Calculated properties

Calculations on the Os3Sc3Ge2B(0001) surface (No. 189) with r2SCAN meta-GGA yield a specific surface energy of 2.22 J m⁻².
Calculations on the (20-1) surface of Pb3Bi2Te6 (C2/m) with r2SCAN+rVV10 yield a specific surface energy of 0.36 J m⁻².
With r2SCAN meta-GGA, we obtain for the ThYB5(100) surface (No. 15) a specific surface energy of 1.82 J m⁻².
With r2SCAN+D3, we obtain for the TaZnSr2O6(10-14) surface (No. 148) a specific surface energy of 1.04 J m⁻².
With GGA-PBEsol, we obtain for the V4N5(10-18) surface (No. 194) a specific surface energy of 2.80 J m⁻².
With r2SCAN meta-GGA, we obtain for the CuLi2Sb(111) surface (No. 216) (remark: may be polar) a specific surface energy of 0.60 J m⁻².
Calculations on the (001) surface of Fe2NiPd (P4/mmm) with r2SCAN meta-GGA yield a specific surface energy of 2.04 J m⁻².
Calculations on the PtZnO2(201) surface (No. 115) with r2SCAN meta-GGA yield a specific surface energy of 1.29 J m⁻².
Calculations on the (103) surface of RbSrSb (P4/nmm) with r2SCAN meta-GGA yield a specific surface energy of 0.30 J m⁻².
With r2SCAN+rVV10, we obtain for the SnBa2(331) surface (No. 225) a specific surface energy of 0.50 J m⁻².
With r2SCAN meta-GGA, we obtain for the ordered Ca3Al2Sb3.5As0.5(010) surface (No. 6) a specific surface energy of 0.79 J m⁻².
With r2SCAN meta-GGA, we obtain for the AgLiGe2Cl6(110) surface (No. 205) (remark: perhaps lowered by a distortion) a specific surface energy of 0.16 J m⁻².